Crystal; Case; Theory; Remark; Result
amorphous WO3 with 4.1 OH per nm² (a model of tungsten's native oxide), carrying the product of MoO2(acac)2 → MoO2(acac)* + acac*; reaction MoO2(acac)* + H2 → (MoO2(acac)·H2)* (with its H-H bond parted), 1.46 nm² cell; rev-vdW-DF2//r²SCAN+rVV10; "not checked against measurements; a spin crossing wasn't calculated; one patch of a glass that a learned potential made; the path was followed in a higher electronic state; the precursor's own reaction is doubtful"; "activation barrier relative to the adsorbed state 1.59 eV; TS energy relative to separated reactants 1.51 eV"
TiN (100), bare; "reaction RuCpEt(CO)2 → Ru(C5H5)(CO)2* + Et* (RuCpEt(CO)2 = dicarbonyl(cyclopentadienyl)(ethyl)ruthenium) at a full inhibitor layer of bis(dimethylamino)dimethylsilane (bound by SiMe2(NMe2)2 → SiC4H12N* + C2H6N*; 1.1 per nm²), less one molecule per cell,, 1.78 nm² cell"; optB88-vdW//r²SCAN+rVV10; "not checked against measurements; its electronic state is in doubt"; "TS energy relative to separated reactants -0.35 eV; activation barrier relative to the adsorbed state 0.73 eV; shift of the transition-state energy by the inhibitor, inhibited less uninhibited surface, each at its best site -0.06 eV"
wurtzite CoO(0001) with 5.7 bridging OH per nm² (a model of native cobalt oxide); "reaction Ru(tmm)(CO)3 → Ru(tmm)(CO)2* + CO (Ru(tmm)(CO)3 = tricarbonyl(trimethylenemethane)ruthenium) at a full inhibitor layer of butanethiol (bound by BuSH + OH* → C4H9S* + H2O; 5.7 per nm²), less one molecule per cell,, 1.40 nm² cell, gas at 10 Pa"; transition-state theory on HSE06-D3(BJ)//r²SCAN+rVV10; "not checked against measurements; a higher saddle may lie on the way; with estimated vibrations"; base-10 logarithm of the unimolecular rate constant from the adsorbed state in s⁻¹ at 250 °C -19.2
Cu(111) (clean surface); "reaction HfI4 → HfI3* + I* at a full inhibitor layer of butylphosphonic acid (bound by BuPO3H2 → PC4H10O3* + ½ H2; 5.4 per nm²), less one molecule per cell,, 1.48 nm² cell, gas at 10 Pa"; transition-state theory on rev-vdW-DF2//r²SCAN+rVV10; "not checked against measurements; a lower path may exist; from a constrained structure, not a true saddle; the inhibitors move aside, over an unknown barrier; the reference layer relaxed to a lower form; the top may be a constrained point on the way into the layer; with estimated vibrations"; base-10 logarithm of the unimolecular rate constant from the adsorbed state in s⁻¹ at 250 °C -12.6
methylated amorphous SiO₂ with 2.8 Si-CH₃/nm² and 1.4 OH/nm² (model of SiOCH); bis(N,N'-diisopropylacetamidinato)manganese adsorbed, 1.45 nm² cell, gas at 10 Pa; transition-state theory on ωB97M-V//r²SCAN+rVV10; "not checked against measurements; one patch of a glass that a learned potential made; the slab may have a lower form"; log10 of the fractional coverage of physisorbed or chemisorbed intact molecules in equilibrium with the gas at 250 °C, not counting reactions -5.5
a-HfO₂ surface covered with fluorine at 6.7 atoms/nm²; "reaction [C4H9S]* + Ru(tmm)(CO)3 → [C4H9S]Ru(tmm)(CO)2* + CO (Ru(tmm)(CO)3 = tricarbonyl(trimethylenemethane)ruthenium) at a full inhibitor layer of butanethiol (bound by BuSH + F* → C4H9S* + HF; 4.2 per nm²), 1.19 nm² cell, gas at 10 Pa"; transition-state theory on HSE06-D3(BJ)//r²SCAN+rVV10; "not checked against measurements; an unconfirmed saddle; one patch of a glass that a learned potential made; the slab has a lower form; with estimated vibrations"; "lg(r_net / s⁻¹) per site, competing pathways excluded, T = 150 °C -21.4; lg(r_net / s⁻¹) per site, competing pathways excluded, T = 250 °C -17.5; lg(r_net / s⁻¹) per site, competing pathways excluded, T = 350 °C -14.8"
W(110) (clean surface); "reaction [C4H9S]* + WOCl4 → Cl* + [C4H9S]WOCl3 at a full inhibitor layer of butanethiol (bound by BuSH → C4H9S* + ½ H2; 6.1 per nm²), less one molecule per cell,, 1.48 nm² cell"; optB88-vdW//r²SCAN+rVV10; "not checked against measurements; from a constrained structure, not a true saddle; the reference layer relaxed to a lower form; the top may be a constrained point on the way into the layer"; TS energy relative to separated reactants -0.96 eV
amorphous Al₂O₃ with 7.2×10¹⁴ OH/cm²; reaction O-H* + SiH2Cl2 → O-SiH2Cl* + HCl, 1.11 nm² cell, gas at 10 Pa; transition-state theory on optB88-vdW//r²SCAN+rVV10; "r2SCAN+rVV10 missed its lab check on sticking probabilities; a lower path may exist; an adduct forms first, over the path's highest saddle; one patch of a glass that a learned potential made; other bonds change too; the saddle covers only part of the step; the slab has a lower form"; log10 of the fraction of impinging molecules that react at 250 °C -1.2
Ru(101̄0) (clean surface); RuO4 adsorbed, 0.92 nm² cell; r²SCAN+rVV10; "a bond of the adsorbed molecule is much longer than in the gas; r2SCAN+rVV10's magnetism here may be an artefact"; molecular adsorption energy, E(surface + molecule) − E(surface) − E(molecule) -7.76 eV
monoclinic ZrO₂(1̄11), hydroxylated (4.5 bridging OH per nm²); (1,3-cyclohexadiene)(p-cymene)ruthenium adsorbed, 1.33 nm² cell, gas at 10 Pa; transition-state theory on rev-vdW-DF2//r²SCAN+rVV10; not checked against measurements; log10 of the fractional coverage of physisorbed or chemisorbed intact molecules in equilibrium with the gas at 250 °C, not counting reactions -6.6
bare WC(0001), ending in W; "reaction Ru(tmm)(CO)3 → Ru(tmm)(CO)2* + CO* (Ru(tmm)(CO)3 = tricarbonyl(trimethylenemethane)ruthenium) at a full inhibitor layer of aniline (bound by aniline → C6H6N* + ½ H2; 3.4 per nm²), less one molecule per cell,, 0.88 nm² cell"; optB88-vdW//r²SCAN+rVV10; "not checked against measurements; the layer has a lower form"; reaction energy to the adsorbed products, relative to the separated reactants -2.03 eV
Cu2O(100) with 5.6 bridging OH per nm² (a model of copper's native oxide), carrying the product of MoCp2H2 → MoH(C5H5)2* + H*; H2 adsorbed, 1.43 nm² cell; transition-state theory on r²SCAN+rVV10; not checked against measurements; "molecular desorption activation energy from the local Arrhenius slope at 250 °C 0.00 eV; lg(A/s⁻¹) for desorption of the undissociated molecule, T = 250 °C 12.4; log10 of the rate coefficient for molecular desorption in s⁻¹ at 150 °C 12.3; log10 of the rate coefficient for molecular desorption in s⁻¹ at 250 °C 12.3; log10 of the rate coefficient for molecular desorption in s⁻¹ at 350 °C 12.3; log10 of the rate coefficient for molecular desorption in s⁻¹ at 450 °C 12.3"